First-principles data

formula & symmetry & case & method & remark & energy relative to the P3m1 order with 6% unlike pairs [meV/atom] \\
\hline
trigonal ordered MoSe1.5Te0.5 & No. 164 & - & LDA & doubtful: it includes the strain energy of another functional's geometry & 1.194 \\
W2Se3Te & P3m1 & P3m1 order with 24% unlike pairs & PET-OMAD-S+D3(BJ) (machine-learned potential) & - & -0.582 \\